compound & case & method & bond length S-H [Å] & bond length S-C [Å] & hydrogen-bond length from H to its acceptor (accepted from O) [Å] & hydrogen-bond length from H to its acceptor (donated to O) [Å] & height above the adsorbate-free surface's top heavy atom [Å] \\
\hline
surface-hydroxylated (0001) α-Al₂O₃ (areal density of bridging OH = 15.3 nm⁻²) & S atom (in a molecule with no bond to the surface; bonded to H and C; accepting an H bond from O, donating an H bond to O) of intact adsorbed PhSH, adsorbed at a surface density of 0.73 × 10¹⁴ per cm² & r2SCAN+rVV10 & 1.35 & 1.77 & 2.46 & 2.16 & 3.0 \\